First-principles data

## beta-SiC, Fe_i center, neutral, 2 unpaired electrons
r2SCAN + T-matrix results
remark: not checked against measurements; leaves out scattering by the defect's spin or reorientation
resonance frequency for phonon scattering: 4.4 THz